Computed values

| Compound | Space group | Case | Functional | Density of states N(E) averaged over approximately EF ± 0.4 eV [states/eV per atom] |
|---|---|---|---|---|
| tetragonal Zr-Nb-Ru compound ZrNbRu2 | P4/mmm | Ti_Zr, 1 in 8 | GGA-PBEsol | 0.965 |
| rhombohedral MoRuCoSi3 (molybdenum ruthenium cobalt silicide) | R3m | Al_Si (next to 4 Co and 6 Si), 1 in 18 | GGA-PBEsol | 0.393 |
| tetragonal V-Pd compound V3Pd2 | I4/mmm | neutral C_i, 25-atom cell | OFR2 | 0.874 |
| Pb2ZnHgTe4 | P2/m | - | HSE06 hybrid DFT | 0.170 |